formula & case & functional & remark & result \\
\hline
MoOCl$_4$* → MoCl$_4$* + O* on Mo(321) already carrying 7.2 × 10¹⁴ CH$_3$/cm² & 1.11 nm² surface supercell & rev-vdW-DF2 & this method missed its lab check on clean surfaces' barriers; the layer rearranges into a higher form than its reference, and a lower one may exist; the barrier may be too high, as the path starts above the reactants' lowest state; the search may have missed a lower arrangement of the layer & activation energy from the adsorbed reactant 1.50 eV \\
reaction Al(acac)I* → Al(acac)* + I* on Al-terminated Ni2Al3(10-11) & acac: acetylacetonate & rev-vdW-DF2 & this method missed its lab check; the saddle is mainly another motion than the bond's breaking & activation energy from the adsorbed reactant 0.44 eV \\
the reaction Al(CH3)2Cl* → Al(CH3)2* + Cl* on Al/Sc-terminated Al3Sc(111) precovered with 16.4 Al per nm² & 1.16 nm² cell & optB88-vdW//rev-vdW-DF2 & the same calculation in rev-vdW-DF2 missed its lab check on clean surfaces' barriers; the surface itself rearranges; an adsorbed state may be short-lived & activation energy from the adsorbed reactant 0.37 eV \\
Ir(acac)3* → Ir(acac)2* + acac* on B-precovered Ir(211) (2.2 B/nm²) & 1.82 nm² cell, acac: acetylacetonate & RPBE//rev-vdW-DF2 & DFT didn't follow the whole path & activation energy from the adsorbed reactant 1.12 eV; apparent activation energy relative to the gas-phase reactant 1.07 eV \\
loss of a C atom from CHC* to the Al/Ru-terminated RuAl(110) surface, leaving CH* + C* & - & r2SCAN+rVV10//rev-vdW-DF2 & the same calculation in rev-vdW-DF2 missed its lab check; the slab's lower magnetic state isn't used & activation energy from the adsorbed reactant 1.16 eV \\
reaction Ti(N(CH3)2)2Cl2* → Ti(N(CH3)2)2Cl* + Cl* on Al-terminated Al3Ti(110) precovered with 2.9 CH3CH(CH2)CH3 per nm² & 1.4 nm² surface supercell & rev-vdW-DF2 & this method missed its lab check on clean surfaces' barriers; the layer rearranges into a higher form than its reference, and a lower one may exist; the barrier may be too high, as the path starts above the reactants' lowest state; the search may have missed a lower arrangement of the layer & activation energy from the adsorbed reactant 0.71 eV \\
the reaction SiHCl3* → SiCl3* + H* on Si-terminated NbSi2(10-12) precovered with 3.9 CH3O per nm² & 1.53 nm² cell & RPBE//rev-vdW-DF2 & it may split as it lands; the saddle is mainly another motion than the bond's breaking; the reactant is unbound in this method, so this means little & activation energy from the adsorbed reactant 0.52 eV \\
CH$_2$C(OH)CHCO(a) → CH$_2$C(O)CHCO(a) + H(a) on the Rh(100) facet & - & r2SCAN+rVV10//rev-vdW-DF2 & the same calculation in rev-vdW-DF2 missed its lab check & activation energy from the adsorbed reactant 0.50 eV; apparent activation energy relative to the gas-phase reactant -3.55 eV \\
reaction Hf(N(CH3)2)3(NH3)* → Hf(N(CH3)2)2(NH3)* + N(CH3)2* on Hf/N-terminated HfN(100) & - & r2SCAN+rVV10//rev-vdW-DF2 & the same calculation in rev-vdW-DF2 missed its lab check & activation energy from the adsorbed reactant 0.54 eV \\
reaction TiCl4* → TiCl3* + Cl* on Al-terminated γ-TiAl(110) precovered with 6.6 C2H5 per nm² & 1.37 nm² surface supercell & RPBE//rev-vdW-DF2 & the surface itself rearranges; may include the slab's own magnetism; the program warned about an electronic state; an adsorbed state may be short-lived; the saddle has no imaginary mode on a rigid slab; the layer rearranges into a higher form than its reference, and a lower one may exist; may include a further rebuilding of the surface; the reactant is unbound in this method, so this means little & activation energy from the adsorbed reactant 2.46 eV \\
NH$_3$* → NH$_2$* + H* on Ru(10$\bar{1}$5) at a DMPD precoverage of 1.2 nm⁻² & 1.69 nm² cell, dmpd: 2,4-dimethylpentadienyl & optB88-vdW//rev-vdW-DF2 & the same calculation in rev-vdW-DF2 missed its lab check on clean surfaces' barriers & activation energy from the adsorbed reactant 0.98 eV; reverse activation barrier from the separately adsorbed products 1.51 eV \\
reaction cyclo[CCHCHCHCH]* → CHCHCHCHC* on Si-terminated HfSi(210) (axes b < c < a) & - & rev-vdW-DF2 & this method missed its lab check; a much lower path may exist & activation energy from the adsorbed reactant 1.84 eV \\
bond scission SiH$_3$CH$_3$* → SiH$_2$CH$_3$* + H* on Ru/Si-terminated CsCl-structure RuSi(110) bearing 8.2 coadsorbed CH$_3$ per nm² & 0.97 nm² surface supercell & RPBE//rev-vdW-DF2 & the surface itself rearranges; the layer rearranges into a higher form than its reference, and a lower one may exist; the reactant is unbound in this method, so this means little & activation energy from the adsorbed reactant 0.34 eV \\
reaction Cu(hfac)(cod)* → Cu(CF3C(O)CC(CF3)O)(cod)* + H* on Al-terminated θ-CuAl2(001) precovered with 3.8 CH3 per nm² & 1.83 nm² cell, cod: 1,5-cyclooctadiene, hfac: hexafluoroacetylacetonate & r2SCAN+rVV10//rev-vdW-DF2 & the same calculation in rev-vdW-DF2 missed its lab check on clean surfaces' barriers; the surface itself rearranges; a bond is so stretched that an adsorbate may be little more than its pieces; an adsorbed state may be short-lived; it may split as it lands; the search may have missed a lower arrangement of the layer & activation energy from the adsorbed reactant 2.59 eV \\
elementary step cyclo[C(CH$_2$CH$_3$)(SiH)CHCHCHCH]* → C5H4Et* + SiH* on the CoSi$_2$(110) surface terminated by both cobalt and silicon & - & RPBE//rev-vdW-DF2 & - & activation energy from the adsorbed reactant 0.63 eV \\
reaction MoH2Cp2* → MoH2(Cp)* + (Cp)* on Si-terminated tetragonal MoSi2(112) precovered with 7.3 H per nm² & 1.65 nm² surface supercell & RPBE//rev-vdW-DF2 & the surface itself rearranges; the layer rearranges into a higher form than its reference, and a lower one may exist; DFT didn't follow the whole path & activation energy from the adsorbed reactant 2.67 eV; apparent activation energy relative to the gas-phase reactant 2.71 eV \\
the reaction TaCp(NH)(CO)* → TaCp(NH)* + CO* on N-terminated ε-TaN(10-11) & - & RPBE//rev-vdW-DF2 & - & activation energy from the adsorbed reactant 1.06 eV \\
Ni(CH$_2$CHCH$_2$)$_2$* → Ni(CH$_2$CHCH$_2$)(CH$_2$CCH$_2$)* + H* on the Ni-terminated (100) surface of δ-Ni$_2$Si (b < a < c setting) with 2.9 CH$_2$CHCH$_2$/nm² preadsorbed & 1.05 nm² surface supercell & RPBE//rev-vdW-DF2 & the layer rearranges into a higher form than its reference, and a lower one may exist; the reactant is unbound in this method, so this means little & activation energy from the adsorbed reactant 1.29 eV \\
Mo(NH$_2$)(PF$_3$)* → Mo(PF$_3$)* + NH$_2$* on the Mo/N-terminated β-Mo$_2$N(001) surface & - & optB88-vdW//rev-vdW-DF2 & the same calculation in rev-vdW-DF2 missed its lab check; only an estimate, as no saddle converged; the top lies below the separated reactants or products & activation energy from the adsorbed reactant 0.22 eV \\
reaction TiCp2* → Ti(Cp)* + (Cp)* on Si-terminated TiSi(210) (axes b < c < a) & - & optB88-vdW//rev-vdW-DF2 & the same calculation in rev-vdW-DF2 missed its lab check; the surface itself rearranges; DFT didn't follow the whole path & activation energy from the adsorbed reactant 0.68 eV \\
AlF$_3$(a) → AlF$_2$(a) + F(a) on the Pt(111) facet & - & RPBE//rev-vdW-DF2 & - & activation energy from the adsorbed reactant 1.20 eV; apparent activation energy relative to the gas-phase reactant 0.87 eV \\
the reaction SiH3Cl* → SiH3* + Cl* on Si-terminated tetragonal WSi2(112) precovered with 16.9 F per nm² & 1.24 nm² cell & optB88-vdW//rev-vdW-DF2 & the same calculation in rev-vdW-DF2 missed its lab check on clean surfaces' barriers; the surface itself rearranges; the layer has a lower arrangement that the search missed; the layer rearranges into a higher form than its reference, and a lower one may exist; may include a further rebuilding of the surface & activation energy from the adsorbed reactant 4.05 eV \\
dissociation of adsorbed Al(N(CH$_3$)$_2$) into adsorbed Al and adsorbed N(CH$_3$)$_2$ on the Al-terminated NiAl(100) surface & - & rev-vdW-DF2 & this method missed its lab check & activation energy from the adsorbed reactant 0.80 eV \\
reaction Co(iPr-amd)2* → Co(CH3CH(CH3)NC(CH3)NC(CH3)CH3)(iPr-amd)* + H* on Co/Si-terminated CoSi(100) precovered with 10.2 H per nm² & 1.56 nm² cell, iPr-amd: N,N'-diisopropylacetamidinate & rev-vdW-DF2 & this method missed its lab check on clean surfaces' barriers; close to its periodic image, so may depend on the cell's size; the barrier may be far too high, as the path may not begin at the reactant's lowest pose & activation energy from the adsorbed reactant 0.92 eV \\
reaction Pt(CH3)2(CO)2* → Pt(CH2)(CH3)(CO)2* + H* on Si-terminated PtSi(011) (axes b < a < c) precovered with 3.8 N(CH3)2 per nm² & 1.58 nm² surface supercell & rev-vdW-DF2 & this method missed its lab check on clean surfaces' barriers & activation energy from the adsorbed reactant 1.32 eV; apparent activation energy relative to the gas-phase reactant 0.59 eV; E$_{TS}$(covered) − E$_{TS}$(clean), both relative to the gas phase 1.27 eV \\
reaction SiH$_4$* → SiH$_3$* + H* on Si-terminated Mo$_3$Si(110) precovered with 3.7 N(CH$_3$)$_2$ per nm² & 1.35 nm² surface supercell & RPBE//rev-vdW-DF2 & the layer rearranges into a higher form than its reference, and a lower one may exist; the search may have missed a lower arrangement of the layer; the top lies below the separated reactants or products & activation energy from the adsorbed reactant 0.42 eV; reverse activation barrier from the separately adsorbed products -0.21 eV; apparent activation energy relative to the gas-phase reactant 0.07 eV; E$_{TS}$(covered) − E$_{TS}$(clean), both relative to the gas phase 0.70 eV \\
cyclo[CH(CH$_3$)CH$_2$N(CH$_3$)$_2$SiO]* ring-opening to SiN(CH$_2$CH(CH$_3$)(O))(CH$_3$)$_2$* over Ni(111) & - & rev-vdW-DF2 & this method missed its lab check & activation energy from the adsorbed reactant 1.34 eV \\
surface step Al(C$_2$H$_5$)$_3$I* → Al(C$_2$H$_5$)$_2$I* + C$_2$H$_5$* on aluminum/copper-terminated η2-CuAl(001), cell axes b < c < a & - & RPBE//rev-vdW-DF2 & - & activation energy from the adsorbed reactant 0.30 eV \\
HCl* → Cl* + H*, RhAl(110), Al/Rh-terminated, 7.9 P·nm⁻² pre-adsorbed & 1.01 nm² surface supercell & optB88-vdW//rev-vdW-DF2 & the same calculation in rev-vdW-DF2 missed its lab check on clean surfaces' barriers; the layer has a lower arrangement that the search missed; the surface itself rearranges; the search may have missed a lower arrangement of the layer & activation energy from the adsorbed reactant 0.02 eV; apparent activation energy relative to the gas-phase reactant -0.41 eV \\
the reaction CH3CH(CH3)NCHCHNC(CH2)CH3* → CH3CH(CH3)NCH* + CH3C(CH2)NCH* on Ni/Si-terminated NiSi(010) (axes b < a < c) & - & rev-vdW-DF2 & this method missed its lab check; the saddle has no imaginary mode on a rigid slab & activation energy from the adsorbed reactant 1.43 eV; apparent activation energy relative to the gas-phase reactant -2.75 eV \\
the reaction TaCl5* → TaCl4* + Cl* on Si-terminated TaSi2(10-12) precovered with 13.8 H per nm² & 1.53 nm² cell & RPBE//rev-vdW-DF2 & the surface itself rearranges; the reactant is unbound in this method, so this means little & activation energy from the adsorbed reactant 1.13 eV \\
reaction CHCHCC* → C$_2$H$_2$* + C2* on Si/Ti-terminated C54-TiSi$_2$(131) (axes a < b < c) & - & optB88-vdW//rev-vdW-DF2 & the same calculation in rev-vdW-DF2 missed its lab check & activation energy from the adsorbed reactant 1.83 eV \\